DFT results

| Formula | System | Functional | Remark | Result |
|---|---|---|---|---|
| Ge-H oxidation of Ge(GeH3)2F-H (Ge cluster model) by CH3COOOH(aq) | explicit solvation by 3 extra waters, 1 molar etchant, oxidation in more than one elementary step | ωB97M-V/SMD//B3LYP-D4 | this method missed its lab check; probably too high, as this functional overestimates saddles with a long O-O bond | Gibbs energy of the second transition state relative to the separated reactants (Ge-O forms, H-O forms, Ge-H breaks and O-O breaks, 25 °C) 124.8 kJ/mol |
| HCl-assisted oxidation by H2O2 in water of the Si-Ge bond in a Si(GeH3)2(OH)-GeH3 cluster representing SiGe | 3 extra explicit H2O, preassociated etchant at 1 mol/L, multistep oxidation | PBE0-D3(BJ)/SMD//B3LYP-D4 | this method missed its lab check; a structure keeps a stray imaginary mode | Gibbs energy of the second transition state relative to the separated reactants (Si-O forms, Ge-O forms, Si-Ge breaks and O-O breaks, 25 °C) 103.0 kJ/mol |
| the aqueous cleavage of the Ge-Ge bond of GeH2(GeH3)-GeH3 (a cluster model of germanium) by F⁻ | 6 further explicit waters, etchant at 1 mol/L, direct path with no adduct | LC-ωPBE-D3(BJ)/SMD//B3LYP-D4 | this method missed its lab check; no saddle was found, so a constrained structure stands in for it | Gibbs energy of the Ge–O bond-forming transition state (TS2) at 25 °C measured from the reactants at infinite separation 151.0 kJ mol⁻¹ |
| the aqueous cleavage of the Ge-Ge bond of GeH(GeH3)2-GeH3 (a cluster model of germanium) by water (helped by H3PO4) | 3 further explicit waters, etchant at 1 mol/L, direct path with no adduct | r2SCAN-D4/SMD//B3LYP-D4 | this method missed its lab check; in ωB97M-V/SMD it lies below a neighboring minimum, so is no barrier from that side | ΔG of TS2 vs. separated reactants (H transfer, 25 °C) 149.2 kJ mol⁻¹ |